Compound, Space group, System, Method, Density of states within about 0.2 eV of the Fermi level [states/eV per atom]
InTaScC, P6_3mc, "ε_biax = +1.6% in the (0001) plane, all other strains zero", DFT (PBE), 0.275